polar orthorhombic (Pca21) HfO2 with La on 6.25% of the cation sites and H on 3.12% of the anion sites, stress-free, one quasi-random Hf30La2O62H2 cell, uniform polarization reversal with the polar and spacer layers swapping roles | DFT-PBEsol (remark: the same calculation in r2SCAN+rVV10 missed its lab check; real films switch at far lower fields) | intrinsic coercive field for forward switching, from the steepest slope of the energy path: 15.2 MV/cm | ideal coercive field from the steepest point of the switching energy profile, backward: 11.0 MV/cm
NH2/NH-terminated amorphous Si3N4 after structural rearrangement, one impact of a neutral 25 eV He atom, incident along the normal, aimed at a point 0.1 Å from the highest Si atom, on a line that passes 0.60 Å from H 0.7 Å above the top and 0.66 Å from N at the top, slab at 0 K, depths below the host's highest atom, negative above it | r²SCAN molecular dynamics (remark: one trajectory, not a mean; a learned potential made the glass) | potential energy gain after 0.4 fs: 0.00 eV | potential energy gain after 2.2 fs: 0.03 eV | potential energy gain after 4.1 fs: 0.32 eV | potential energy gain after 6 fs: 2.79 eV | potential energy gain after 8.2 fs: 10.45 eV | potential energy gain after 8.8 fs: 10.70 eV
decomposition of Si3H8* to SiH3SiHSiH3* + H* over silicon-terminated NbSi2(10-12) with preadsorbed bromine (6.5 atoms/nm²), 1.53 nm² cell | RPBE//rev-vdW-DF2 (remark: the surface itself rearranges; an adsorbed state may be short-lived; the layer rearranges into a higher form than its reference, and a lower one may exist; the barrier may be far too high, as the top wasn't joined to the reactant; getting through the layer probably has a higher barrier; no saddle, as the path falls straight to the products; the reactant is unbound in this method, so this means little) | proposed-path barrier height above the adsorbed initial state: 1.97 eV
clean InN(0001)-2×2 with In adatoms, reaction B(C2H5)3(g) → B(C2H5)2* + C2H5* (dissociative adsorption; B(C2H5)2 goes to the In adatom and C2H5 to the In rest atom) at an adatom and the nearest rest atom (bare In and bare In), 1.30 nm² cell | rev-vdW-DF2//r²SCAN+rVV10 (remark: r2SCAN+rVV10 missed its lab check on barriers; its electronic state is in doubt; the path was followed in a higher electronic state; the surface has already gained unpaired spins) | energy barrier measured from the adsorbed state: 1.15 eV | energetic span of the reaction path (largest rise from any state to a later one): 1.15 eV
reaction AlH(CH3)2* → Al(CH3)2* + H* on Al-terminated RuAl(100) precovered with 1.9 dmbd per nm², 1.61 nm² cell, dmbd: 2,3-dimethylbutadiene | harmonic transition-state theory on optB88-vdW//rev-vdW-DF2 (remark: the same calculation in rev-vdW-DF2 missed its lab check on clean surfaces' barriers; the program warned about an electronic state) | log10 of the site-normalized backward rate constant in s⁻¹ at unit coverages, 300 °C: 6.7
amorphous In-Zn oxide (In:Zn = 2:1), O atom (bonded to 4 In; 2.56 Å from the defect) at interstitial H (charge -1; as H on metal; nearest metals In at 1.8 Å, In at 1.9 Å, Zn at 2.9 Å, In at 3.0 Å and In at 3.2 Å) | DFT-r2SCAN (remark: such values missed their lab check; a learned potential made the glass; usually not the lowest form at this charge) | C_Q(¹⁷O): -2.64 MHz | η (EFG): 0.75
RuH2(CO)3···AlH2Cl product complex formed by gas-phase ligand exchange between RuHCl(CO)3 and AlH3, singlet | ωB97X-D3(BJ) | entropy with respect to the infinitely separated reactants (298 K, 1 bar): -159.2 J/(mol K) | length of the additional Ru-Al bond between the two reactants: 2.47 Å | order of the additional ruthenium-aluminum bond between the two reacting species from Mayer analysis: 0.58 | length of the additional Ru-H bond between the two reactants: 1.76 Å | order of the additional ruthenium-hydrogen bond between the two reacting species from Mayer analysis: 0.46 | sum of Hirshfeld atomic charges Σq over the fragment from reactant 1: -0.01 e
zirconium(IV) sulfide (ZrS2) [P-3m1], cleavage along the (10-10) plane, 1T polytype, with a stepped cut in a cell of 3.68 × 11.71 Å | rev-vdW-DF2 on rescaled r²SCAN+rVV10 geometries (remark: not checked against measurements) | relaxed work of separation (both faces together, for the lowest structure found in r2SCAN+rVV10): 1.279 J/m²
zirconium mononitride (ZrN) [Fm-3m], in tension along [221], other stresses relaxed | DFT-r2SCAN | tensile stress (true) at 15% extension: 41.3 GPa | tensile stress (true) at 17.5% extension: 44.3 GPa | tensile stress (true) at 20% extension: 46.4 GPa | tensile stress (true) at 22.5% extension: 47.8 GPa | tensile stress (true) at 25% extension: 48.5 GPa | tensile stress (true) at 27.5% extension: 48.9 GPa
Se-doped 3C-SiC (F-43m) with 3.12% of the Si sites substituted (1.5×10²¹ cm⁻³), periodic array of neutral dopants, at the undoped r2SCAN lattice, site symmetry -43m, no spin-orbit coupling | DFT-r2SCAN (remark: the same calculation in HSE06 missed its lab check; another form is close in energy, and other methods may prefer it) | computed change in the gap between the host-like VBM and CBM on doping: -0.070 eV
Mo(CO)6 adsorbed on Si0.5Ge0.5(100), with OH on each dimer's Si and H on its Ge, on alternate sides of the row, coverage 0.82 per nm², intact | r²SCAN+rVV10 (remark: one random arrangement of the alloy) | E_def(surface): 0.04 eV | E(adsorbate in adsorbed geometry) − E(relaxed free adsorbate): 0.01 eV | interaction energy of the strained adsorbate and surface in the distortion/interaction analysis: -0.67 eV | non-local van der Waals contribution to the adsorption energy: -0.41 eV
monoclinic zirconium dioxide [P21/c], tantalum–magnesium complex (Ta_Zr–Mg_Zr), charge -2, spin 1/2, about C1 symmetry, nucleus: O with 1 Zr at 1.98 Å, 1 Ta at 2.00 Å and 1 Mg at 2.16 Å, 2.0 Å from the atom with the most spin | PBEsol on HSE06 geometries | a_iso(¹⁷O): 4.73 MHz | electron–nuclear dipolar coupling constant T for ¹⁷O (A∥ = A_iso + 2T): -1.72 MHz | ¹⁷O NQCC: -1.38 MHz | Voronoi atomic spin population ρ: 0.030 electrons
molybdenum (Mo) [Im-3m], Cu_Mo–F_Mo pair (with F off-center), 108-site supercell, 2.38 Å apart, on lattice sites 3.15 Å apart, sharing no host neighbours, F beside 4 Mo | DFT-r2SCAN (remark: this method missed its lab check on indium's pairs in Cu and Ag; may include binding to the vacancy beside F; the interaction reaches far, so further shells and periodic images may matter) | binding energy (positive for attraction): 0.387 eV
bare (001)-oriented monoclinic HfO2 surface, ordered monolayer of the thiol C11H25NS (R-SH → RS* + H*, R = 11-aminoundecyl, H* on a surface anion) | r²SCAN+rVV10 on rev-vdW-DF2 geometries (remark: this kind of calculation missed its lab check) | packing density with the lower energy per molecule (2.53 vs. 3.79): 3.79 molecules/nm²
gas-phase silylation reaction Pt(CH3)2(cod) + SiH2Cl2 ⟶ Pt(SiHCl2)(CH3)(cod) + CH4, cod: 1,5-cyclooctadiene | ωB97M-V//ωB97X-D3(BJ) | Eckart tunnelling factor κ at 100 °C for the highest TS: 1 | Eckart tunnelling factor κ at 200 °C for the highest TS: 1 | Eckart tunnelling factor κ at 300 °C for the highest TS: 1 | Eckart tunnelling factor κ at 400 °C for the highest TS: 1
gallium(III) arsenide (GaAs) [F-43m], interstitial Li at the core of the 90° Shockley partial dislocation with As core atoms, Burgers vector 1/6⟨112⟩, line along ⟨110⟩, glide plane (111), core structure: glide set, with the double-period reconstruction, one defect per 16.0 Å of line | HSE06 on r²SCAN geometries (remark: not checked against measurements; includes the potential of a charged line, which depends on the cell) | charge transition level ε(+1/-3) at the dislocation core, relative to the bulk VBM: 0.59 eV
amorphous SiO2 surface with OH at an areal density of 4.1 nm⁻², N atom (in C10H31N5Ta; bonded to 2 C and Ta; one of 4 alike) of reacted Ta(NMe2)5 (turned into C10H31N5Ta (with H from the slab, on O)), coverage 0.69 per nm² | r²SCAN ΔSCF on r²SCAN+rVV10 geometries (remark: not checked against measurements; one small patch, and a learned potential made the glass; the surface is metastable, as it has a lower form; other products may be lower) | core-level N 1s binding-energy shift relative to N bonded to 2 C and Ta in gaseous Ta(NMe2)5, a mean over 5 such atoms: -0.15 eV | initial-state part of the N 1s shift relative to N bonded to 2 C and Ta in gaseous Ta(NMe2)5, a mean over 5 such atoms: 0.49 eV | final-state contribution to the N 1s core-level shift vs. N bonded to 2 C and Ta in gas-phase Ta(NMe2)5, averaged over 5 such atoms: -0.64 eV
diamond(001)-2×1, otherwise covered with H, reaction BH2* → BH* + H* (decomposition of an adsorbed fragment; the group's H moves to a surface C atom that is bonded to its site) at the two atoms of one dimer (C-BH2 and bare C), 1.01 nm² cell | RPBE//r²SCAN+rVV10 (remark: not checked against measurements; other bonds change too; the surface rearranged as it relaxed) | energy change of the reaction: 0.40 eV
bare rutile TiO2(110), ordered monolayer of the phosphonic acid C12H11O3P (R-PO(OH)2 → RPO3H* + H*, R = biphenyl-4-yl, H* on a surface anion), 2.61 molecules per nm², 1 per cell | optB88-vdW on rev-vdW-DF2 geometries (remark: this kind of calculation missed its lab check; sensitive to the slab's thickness; such changes were mostly too negative) | WF shift vs. uncoated substrate (flat-band vacuum-level step): -1.22 eV
wurtzite GaN [P63mc], F on N's site next to Fe on Ga's site, charge +2, spin 5/2, about Cs symmetry, nucleus: Ga with 4 N at 1.94 to 1.95 Å, 3.23 Å from the atom with the most spin | DFT-HSE06 | e²qQ/h for ⁶⁹Ga: -6.54 MHz | quadrupole asymmetry parameter: 0.12 | Voronoi atomic spin population ρ: 0.013 electrons | l = 0 projected spin population in the atom's PAW sphere: 0.002 electrons | p-orbital spin population in the atom's PAW sphere: 0.008 electrons | d contribution to the site's PAW-sphere spin magnetisation: 0.005 electrons
rutile TiO2 with 4 Ti replaced by Zn and 8 by Ta in a supercell of 12 formula units, lowest arrangement found, stress-free, space group P42/mnm | r²SCAN+rVV10 (remark: not checked against measurements) | Zn-site ECoN: 6 | largest deviation of Zn from its ideal lattice site: 0.00 Å | largest deviation of O from its ideal lattice site: 0.11 Å
CH3NC(CH3)NCH2* dissociation to CH3NC(CH3)NCH* + H* at the (111) surface of copper | harmonic transition-state theory on RPBE//rev-vdW-DF2 | lg(k_fwd/s⁻¹) at 200 °C: 1.8 | lg(k_fwd/s⁻¹) at 300 °C: 3.8 | lg(k_fwd/s⁻¹) at 400 °C: 5.3 | log10 of the site-normalized backward rate constant in s⁻¹ at unit coverages, 300 °C: 7.7 | log₁₀ of the surface reaction probability per collision from the gas phase at 300 °C: -14.4
amorphous indium gallium zinc oxide with an atomic ratio of In:Ga:Zn = 1:1:2, O atom (neighbours Zn at 1.92 Å (which has 4 O), Zn at 1.95 Å (4 O), In at 2.02 Å (5 O)), defect-free, quenched sample 5, 1 eV broadening, energy scale calibrated to ZnO's measured peak | r²SCAN with a full core hole (remark: not checked against measurements; a learned potential made the glass) | cross section at the 1st of 4 maxima in the O K-edge NEXAFS spectrum: 0.68 Mb | O K-edge XANES peak height (absolute cross section, 2nd of 4 peaks): 0.67 Mb | O K-edge NEXAFS cross section at the 3rd of 4 maxima: 0.74 Mb | peak absorption cross section σ_peak at the oxygen K edge (4th peak out of 4): 0.47 Mb
AlN(0001) surface with three F atoms per four surface Al atoms, surface Al atom (bonded to 3 N and F; 1.8 Å below the adsorbate-free surface's top heavy atom) beside intact adsorbed HCl, coverage 1.00 per nm² | r²SCAN ΔSCF on r²SCAN+rVV10 geometries (remark: its lab check passed, but had no case like this; the slab has an unscreened polarization field; the slab's own field lowers the top's lines by roughly 0.55 eV against the substrate's; its calibration, in a metal, may not carry over; at best metastable, as a reacted form is lower; a bond of the surface opens) | Al 2p3/2 BE (vs. E_vac of the adsorbate-free surface, one-point calibration to experiment): 81.14 eV